Computed values

A free-standing (111) slab, 0.69 nm thick, of AuAl₂ (gold dialuminide) (#225) (atomic layers: 6, termination: Al on Au (both faces), unrelaxed first interlayer spacing: 0.87 Å, temperature: 300 K, current direction: [12̄1]) was studied in PBEsol + non-self-consistent spin-orbit coupling on rescaled r2SCAN geometries (remark: not checked against measurements), where its ballistic electrical conductance per unit transverse length equals 7.07 G₀/nm, its ballistic conductance per unit cross-sectional area equals 0.791 ×10¹⁵ S/m², its per-area ballistic conductance ratio (G/A)/(G/A)_bulk equals 1.14 and its electrical conductivity normalized to the bulk value for the same constant relaxation time equals 0.794.

Ga_Al–Cuᵢ in α-aluminum(III) oxide (charge +3, spin 1, about C1 symmetry, nucleus: O with 1 Cu at 1.92 Å and 4 Al at 1.92 to 2.12 Å, 1.92 Å from the atom with the most spin) was studied in r2SCAN on HSE06 geometries (remark: in a test radical the isotropic part was over 25% off the all-electron value), where its ¹⁷O isotropic hyperfine coupling constant equals -21.8 MHz and its anisotropic ¹⁷O hyperfine coupling constant b (A∥ = a + 2b) equals -15.0 MHz.

Within HSE06 ΔSCF on r2SCAN geometries, F_C–Si_C in 4H-carborundum (#186) (4H polytype, charge +1, on the C site with 4 Si at 1.89 Å, atom: Si with 4 Si at 2.17 to 2.21 Å, part of the defect) (remark: such values missed their lab check; the frozen core may make Si's shifts 10 to 20% too large) is found to have a Si 2p core-level shift with respect to the site-averaged pristine bulk value of -2.37 eV.

the O-site F dopant in a-InGaZnO₄ (parent site O, CN = 4: Zn (1.91 Å), In (2.09, 2.18, 2.27 Å)) was studied in DD-PBE0 (remark: a learned potential made the glass; not checked against measurements; one site in one model), where its Fermi level, counted upwards from the conduction band minimum, at which the ion takes two electrons and parts into a neutral O vacancy and a distant ion (charge +1) equals -0.17 eV.

Within rev-vdW-DF2, the band of the O-H stretch of OH bonded to Ru and Si (one mode per cell) at the reacting site after the step O-Ru(C5H5)* + HCOOH → O-Ru(O2CH)* + CpH (earlier: RuCp2 binds at O-H and loses Cp as CpH) on low-cristobalite SiO₂(101) (single-silanol coverage: 4.9 nm⁻²) (lateral cell size 1.6 nm²) (remark: such values missed their lab check in r2SCAN+rVV10; the product may have lower forms) is found to have a vibrational frequency in the harmonic approximation of 3640 1/cm.

Within TASK on r2SCAN geometries, MgZnO2 (Pmc21) with Nb on 6.25% of the Zn sites (1.3×10²¹ cm⁻³) (ordered alloy, periodic array of neutral dopants, at the undoped r2SCAN lattice, no spin-orbit coupling) (remark: not checked against measurements) is found to have a Fermi level position above the CBM (pristine host, same electron density, compensating jellium) of 1.032 eV.

magnesium substituting for nickel at the Σ9 (221)[11̄0] symmetric tilt grain boundary in CsCl-type NiAl (one segregated atom for every 0.74 nm² of boundary) was studied in DFT (PBEsol) (remark: not checked against measurements), where its solute segregation energy to the energetically preferred site from a substitutional site in bulk NiAl (negative if bound) equals -0.62 eV.

Within HISS, the Sc_Ce defect in cubic ceric oxide (total magnetic moment 1 μB for q = 0 and 0 μB for q = -1) (remark: such values missed their lab check) is found to have a photon energy of vertical emission on electron capture at charge 0, if radiative of 1.43 eV and a vertical photoionization energy for hole emission from charge state 0 of 2.84 eV.

Within DD-PBE0 on HSE06 geometries, F_O–N_O in anatase titanium(IV) oxide (#141) (charge +1, spin 1/2, about Cs symmetry, nucleus: F with 3 Ti at 2.05 to 2.26 Å, part of the defect, 2.54 Å from the atom with the most spin) (remark: this charge is never the stable one) is found to have an a_iso(¹⁹F) of -8.93 MHz, a ¹⁹F dipolar hyperfine coupling T (A∥ = A_iso + 2T) of -4.51 MHz and a N↑ − N↓ in the atom's Voronoi cell of 0.002 electrons.

Within rev-vdW-DF2, the band of the bend of OH bonded to two Hf (the 3rd highest in wavenumber of 4 such; one mode per cell) at the reacting site after the step O-H* + RuCp2 → O-Ru(C5H5)* + CpH on hydroxylated monoclinic HfO2(-111), with 2.3 terminal OH and 2.3 bridging OH per nm² (1.3 nm² cell) (remark: not checked against measurements; the product may have lower forms) is found to have an integrated IR absorption intensity per cell, polarised along the surface normal of 5.2 km/mol.

an extra W atom in organosilicate glass (SiCOH) with CH2 as a quarter of its bridges (charge +3, mean over cells' lowest sites) was studied in r2SCAN meta-GGA (remark: the glass is a bond-switching model), where its net Bader charge of W equals 1.94 e and its net magnetic moment (spin) equals 3 μ_B.

Within HSE06 at r2SCAN's lattice, Mg_Zn–Liᵢ in ZnO (zinc monoxide) (charge +1, Cs symmetry, local vibrational mode: the 2nd highest of 5) (remark: its lab check passed, but had no case like this; may lie within the host's longitudinal optical band) is found to have a vibrational frequency in the harmonic approximation of 605 1/cm.

CH₃CHOH on Cp-precovered Rh(111) (1.9 Cp/nm²) (simulation cell of 1.57 nm² in the surface plane) was studied in rev-vdW-DF2, where its d(C_ads–Rh_surf), shortest equals 2.08 angstrom, its d(O_ads–Rh_surf), shortest equals 2.35 angstrom, its r_max(C–H), adsorbate-internal bonds equals 1.11 angstrom, its length of the C–C bond in the adsorbed state equals 1.51 angstrom, its C–O bond length in the adsorbate equals 1.46 angstrom and its O–H bond length in the adsorbate equals 0.99 angstrom.

the gas-phase oxidative addition Ir(hfac)(CO)₂ + CH₄ → IrH(hfac)(CH₃)(CO)₂ (hfac: hexafluoroacetylacetonate) was studied in r2SCAN-D4//ωB97X-D3(BJ) (remark: the same calculation in ωB97M-V missed its lab check on activation energies), where its enthalpy of activation at 298 K (singlet pathway, from separated reactants) equals 142.7 kJ mol⁻¹.

An O atom (bonded to 2 Si at 1.61 to 1.65 Å with an angle of 143°; 4.2 Å from the defect's centre; 0.6 Å into the amorphous SiO2 from the Si0.75Ge0.25/SiO2 interface at the channel's upper face) at a Si vacancy with added H (charge -1; 2.6 Å into the Si0.75Ge0.25 from the Si0.75Ge0.25/SiO2 interface at the channel's upper face) in a stack of HfO2/SiO2 on Si0.75Ge0.25(001) strained to Si was studied in r2SCAN ΔSCF on HSE06 geometries (remark: atoms' shifts narrowly missed their lab check; one small model of the interface; the alloy is an ordered stand-in), where its O 1s core-level shift relative to the mean binding energy inside the defect-free amorphous SiO₂ on the channel's upper face equals -0.88 eV.

Within G0W0@ωB97X-D3(BJ)//ωB97X-D3(BJ), gaseous BH2(NMe2) (name: (dimethylamino)borane) is found to have a binding energy of occupied level 1 counted down from the HOMO, degenerate levels counted once of 9.9 eV, a binding energy of occupied level 2 counted down from the HOMO, degenerate levels counted once of 11.8 eV, a binding energy of occupied level 3 counted down from the HOMO, degenerate levels counted once of 13.3 eV, a binding energy of occupied level 4 counted down from the HOMO, degenerate levels counted once of 13.6 eV, a binding energy of occupied level 5 counted down from the HOMO, degenerate levels counted once of 14.3 eV and a binding energy of occupied level 6 counted down from the HOMO, degenerate levels counted once of 15.0 eV.